When Sc4Os7Ge6 (space group Im-3m) is calculated with r2SCAN, the bulk modulus is 200 GPa. When orthorhombic AuLi6 (space group Cmcm, No. 63) is calculated with PBEsol, the net magnetic moment is 0.00 μB per atom. When monoclinic Sc6S5 (space group C2/m, No. 12) is calculated with isotropic Eliashberg theory in r2SCAN, the superconducting temperature by isotropic Eliashberg theory in r2SCAN, with any correction for spin-orbit coupling is 0.1 K. When Ag2Zn7 (space group Cmcm) is calculated with r2SCAN, the formation energy is -0.04 eV per atom. When the trigonal In2Hf6N (02-21) surface (space group P-3m1, No. 164) is calculated with r2SCAN, the surface energy is 1.72 J/m². When the (110) surface of Ag2InGaTe2Se2 (space group C2) is calculated with r2SCAN+rVV10, the surface energy is 0.39 J/m². When monoclinic ZnSrB2O5 (space group C2, No. 5) is calculated with r2SCAN, the volume is 11.8 Å³ per atom. When chalcopyrite MgGeP2 is calculated with r2SCAN, the Debye mean of the sound speeds is 3.78 km/s, the highest sound speed in any direction is 6.72 km/s, the lowest sound speed in any direction is 2.58 km/s, the acoustic impedance of a polycrystal is 18.8 MRayl and the least lattice thermal conductivity at 300 K by Cahill's model is 0.82 W/(m K). When monoclinic SnRh2As (space group P21/c, No. 14) is calculated with r2SCAN, the spin polarisation of the current, negative for the minority spin is 0.00 %, the lowest plasma frequency of any direction is 1.48 eV, the highest plasma frequency of any direction is 2.63 eV, the resistivity times mean free path is 54.0 10⁻¹⁶ Ω m², the resistivity times mean free path, along the best axis is 33.4 10⁻¹⁶ Ω m² and the resistivity times mean free path, along the worst axis is 86.0 10⁻¹⁶ Ω m². We ran r2SCAN on monoclinic PdNb2S5 (space group C2/m, No. 12) and found that its net magnetic moment is 0.00 μB per atom. When monoclinic NaMg3H2As3O12 (space group C2/c, No. 15) is calculated with HSE06, on the structure from r2SCANh, of the electrons alone, at long wavelengths, the refractive index in HSE06 is 1.654 and the birefringence in HSE06 is 0.054. When the rhombohedral Ga4Co (11-23) surface (space group R-3m, No. 166) (no spin) is calculated with r2SCAN, the work function is 4.39 eV. We ran r2SCAN on tetragonal CsPO2N2H4 (space group P43212, No. 96) and found that its shear modulus is 12 GPa and its Young's modulus is 31 GPa. We ran r2SCAN on the tetragonal Tl2Pd (332) surface (space group I4/mcm, No. 140) and found that its work function is 3.80 eV. When monoclinic Sn4Ni2Co (space group C2/m, No. 12) is calculated with Eliashberg theory (on r2SCAN's linear response, with PBEsol's spin-orbit correction), the Sommerfeld coefficient γ in r2SCAN, with any correction for spin-orbit coupling is 11.60 mJ/(mol K²), the superconducting temperature by anisotropic Eliashberg theory in r2SCAN, with any correction for spin-orbit coupling is 0.2 K, the electron-phonon coupling λ in r2SCAN, with any correction for spin-orbit coupling is 0.37, the superconducting temperature by isotropic Eliashberg theory in r2SCAN, with any correction for spin-orbit coupling is 0.1 K, the London penetration depth without defects in r2SCAN, with any correction for spin-orbit coupling is 50 nm and the coherence length without defects in r2SCAN, with any correction for spin-orbit coupling is 4170 nm. When monoclinic CuBi5S8 (space group C2, No. 5) is calculated with r2SCAN+rVV10, the bulk modulus is 52 GPa.